{"formula": "thermal atomic layer deposition of Ru on Ru(0001) from Ru(Me-amd)2(CO)2 and NH3, with the metal precursor dosed first", "case": "doses: 10 Pa for 2 s then 100 Pa for 10 s, with 5 s purges, Me-amd: N,N'-dimethylacetamidinate", "xc": "a mean-field microkinetic model on rev-vdW-DF2 (worse than guessing on published processes)", "remark": "this model missed its lab check; the model has no sink for the precursor's carbon, so any that stays limits growth; no growth of Ru, with solid C favoured; that may be false, as this functional puts deposition too far uphill", "net Ru gain per ALD cycle at a substrate temperature of 100 °C [atoms/nm²]": 0.00}
{"formula": "RuSi deposition on (110)-oriented, Ru/Si-terminated CsCl-type RuSi by thermal ALD with RuH2(PF3)4 dosed before SiH2Cl2", "case": "doses: 10 Pa for 2 s then 100 Pa for 10 s, with 5 s purges", "xc": "a mean-field microkinetic model on rev-vdW-DF2 (worse than guessing on published processes)", "remark": "this model missed its lab check; growth from the precursor alone may be false; some by-products' volatility is assumed; unlimited, CVD-like growth from an endless supply of gas, off the film's composition", "net Ru gain per ALD cycle at a substrate temperature of 200 °C [atoms/nm²]": 1.3, "net Si gain per ALD cycle at a substrate temperature of 200 °C [atoms/nm²]": 2.0}